Computed values

crystal  space group  experimental value  method  remark  result
ε-titanium hydride  -  -  PBEsol  -  ratio of the highest to the lowest resistivity by direction 1.10; phonon-limited resistivity at 300 K along the best direction 21.11 μΩ cm; resistivity at 300 K of a square wire 8 nm wide 37.5 μΩ cm
SnSr₃Br₄F₄  P4mm  -  the Bethe-Salpeter equation (on r²SCAN's bands)  -  total oscillator strength of the first bright exciton 3.47 per nm³; height of the lowest singlet exciton above the lowest triplet 541.8 meV; best-polarised oscillator strength of the first bright exciton 5.2 per nm³; binding energy of the lowest singlet exciton by the Bethe-Salpeter equation 0.608 eV; height of the first bright exciton above the lowest singlet 0.000 meV; separation of the lowest singlet from the first that isn't dark 0.000 meV
SnInF₃  P4mm  -  r²SCANh  -  computed band gap 3.9 eV
SnSiF6  P1  -  PBEsol  -  static permittivity 21
Ti₂Mg₂C  R-3m  -  r2SCAN  -  net moment 0.0 μB/atom
TlPt2Se3  P-3m1  -  r²SCAN+rVV10  without LO-TO splitting  top optical phonon 224 cm-1
TlRbBr₃  Fm-3m  -  r²SCAN+rVV10, averaged at 300 K  -  mean hole mass 0.48 mₑ
layered lithium cobalt oxide  R-3m  -  r²SCAN+rVV10  -  computed band gap 1.9 eV
AgBe2Zn2P3  R-3m  -  r2SCAN  -  density 4.46 g/cm³; energy above competing phases 113 meV/atom; cohesive energy 3.11 eV/atom; states at Fermi level 0.02 per eV per atom
mercury tungstate  C2/c  -  HSE06, of the electrons alone, at long wavelengths  -  birefringence 0.231; refractive index 2.040
orthorhombic dicalcium silicide  Pnma  -  r²SCAN+rVV10, averaged at 300 K  -  mean hole mass 0.54 mₑ
titanium monohydride  Fm-3m  -  r2SCAN  -  volume 9 Å³/atom
ThAu₂Tl₂Te₄  C2/m  -  r²SCAN+rVV10  -  energy of formation -0.6 eV/atom
RbBe2F5  R32  -  r2SCAN  -  energy of formation -3.4 eV/atom
GaCa₂H₂  I4/mmm  -  r²SCAN+rVV10  -  volume 18 Å³/atom
SnI2  Pnma  SnI2 (C2/m): formation enthalpy = -34.4 kcal/mol (298 K)  optB88-vdW  -  energy of formation -0.5 eV/atom